r2SCAN + spin-orbit coupling gives Hg3MgSe4 in I-42m (remark: The undoped crystal's own electrons and holes change the coefficient by 10 μV/K or more up to 10¹⁹ per cm³ at 600 K and up to 10²⁰ at 900 K, and the second set's often at heavier doping and lower temperature too. Those values, of which some even have their sign reversed, hang on the gap, and on giving electrons and holes the same relaxation time. r2SCAN usually makes a gap too narrow. HSE06 gives these bands a gap of 0.69 eV) a undoped carriers of each sign (300 K) of 2.1e+16 per cm³, a undoped carriers of each sign (600 K) of 7.4e+17 per cm³ and a undoped carriers of each sign (900 K) of 3.4e+18 per cm³.

r2SCAN + spin-orbit coupling gives Hf3Ba4S10 in I4/mmm (remark: The undoped crystal's own electrons and holes change the coefficient by 10 μV/K or more up to 10¹⁹ per cm³ at 900 K, and the second set's often at heavier doping and lower temperature too. Those values hang on the gap, and on giving electrons and holes the same relaxation time. r2SCAN usually makes a gap too narrow. HSE06 gives these bands a gap of 1.43 eV) a undoped carriers of each sign (600 K) of 1.1e+16 per cm³ and a undoped carriers of each sign (900 K) of 4.4e+17 per cm³.

HSE06 + spin-orbit coupling predicts that Bi2ZnBa in I4/mmm has a undoped carriers of each sign (300 K) of 1.7e+20 per cm³, a undoped carriers of each sign (600 K) of 2.3e+20 per cm³ and a undoped carriers of each sign (900 K) of 3.2e+20 per cm³.

HSE06 gives RuTbAsO in P4/nmm a undoped carriers of each sign (300 K) of 1.7e+21 per cm³, a undoped carriers of each sign (600 K) of 1.7e+21 per cm³ and a undoped carriers of each sign (900 K) of 1.7e+21 per cm³.

r2SCAN + spin-orbit coupling gives Cd5SeS4 in R3m a undoped carriers of each sign (600 K) of 3.5e+14 per cm³ and a undoped carriers of each sign (900 K) of 2.4e+16 per cm³.

HSE06 + spin-orbit coupling gives TiBaSe3 in P63/mmc a undoped carriers of each sign (300 K) of 3.1e+19 per cm³, a undoped carriers of each sign (600 K) of 9.1e+19 per cm³ and a undoped carriers of each sign (900 K) of 1.8e+20 per cm³.

HSE06 + spin-orbit coupling gives Sb2Te2S in R-3m a undoped carriers of each sign (300 K) of 2.2e+16 per cm³, a undoped carriers of each sign (600 K) of 4.7e+17 per cm³ and a undoped carriers of each sign (900 K) of 2.6e+18 per cm³.

HSE06 + spin-orbit coupling gives Sn2Sb2Te4S in P-3m1 a undoped carriers of each sign (300 K) of 6.5e+16 per cm³, a undoped carriers of each sign (600 K) of 1.1e+18 per cm³ and a undoped carriers of each sign (900 K) of 6.5e+18 per cm³.

r2SCAN + spin-orbit coupling predicts that TlC3H2Se in P-1 has a undoped carriers of each sign (900 K) of 2.2e+16 per cm³.

HSE06 + spin-orbit coupling gives half-Heusler PdYSb a undoped carriers of each sign (300 K) of 3.2e+16 per cm³, a undoped carriers of each sign (600 K) of 2.2e+18 per cm³ and a undoped carriers of each sign (900 K) of 1.2e+19 per cm³.

r2SCAN + spin-orbit coupling predicts that RhBO3 in R-3c (remark: The undoped crystal's own electrons and holes change the coefficient by 10 μV/K or more up to 10¹⁸ per cm³ at 900 K, and the second set's often at heavier doping and lower temperature too. Those values hang on the gap, and on giving electrons and holes the same relaxation time. r2SCAN usually makes a gap too narrow. HSE06 gives these bands a gap of 3.13 eV) has a undoped carriers of each sign (900 K) of 1.3e+17 per cm³.

r2SCAN + spin-orbit coupling gives 2H-PbI2 in P-3m1 a undoped carriers of each sign (900 K) of 1.8e+15 per cm³.